{"formula": "La8P4S3", "sg": "#166", "xc": "r2SCAN+rVV10", "elastic shear modulus [GPa]": 41, "Young modulus [GPa]": 103}
{"formula": "perovskite LaYO3", "xc": "r2SCAN+rVV10", "elastic shear modulus [GPa]": 66, "Young modulus [GPa]": 173}
{"formula": "La2Ni4ZnSi3", "sg": "P-4m2", "xc": "DFT-r2SCAN", "elastic shear modulus [GPa]": 45, "Young modulus [GPa]": 121}
{"formula": "CaMg12", "sg": "I4/mmm", "xc": "DFT-r2SCAN", "elastic shear modulus [GPa]": 25, "Young modulus [GPa]": 60}
{"formula": "copper nickel oxide (Cu2NiO4)", "sg": "#15", "xc": "DFT-r2SCAN", "elastic shear modulus [GPa]": 63, "Young modulus [GPa]": 168}
{"formula": "Pd5Hg3 intermetallic", "sg": "#65", "xc": "DFT-r2SCAN", "elastic shear modulus [GPa]": 36, "Young modulus [GPa]": 99}
{"formula": "titanium tungsten carbide (TiWC2)", "sg": "#166", "xc": "DFT-r2SCAN", "elastic shear modulus [GPa]": 230, "Young modulus [GPa]": 557}
{"formula": "copper arsenide (Cu2As)", "sg": "#129", "xc": "DFT-r2SCAN", "elastic shear modulus [GPa]": 33, "Young modulus [GPa]": 91}
{"formula": "yttrium tantalum molybdenum oxide (Y16TaMo15O48)", "sg": "#2", "xc": "r2SCAN+U", "elastic shear modulus [GPa]": 70, "Young modulus [GPa]": 187}
{"formula": "SrV3O8", "sg": "C2/m", "xc": "r2SCAN+U", "elastic shear modulus [GPa]": 36, "Young modulus [GPa]": 90}
{"formula": "Cu8AlSi2", "sg": "Immm", "xc": "DFT-r2SCAN", "elastic shear modulus [GPa]": 61, "Young modulus [GPa]": 161}
{"formula": "TaMnPt6", "sg": "P4/mmm", "xc": "DFT-r2SCAN", "elastic shear modulus [GPa]": 102, "Young modulus [GPa]": 270}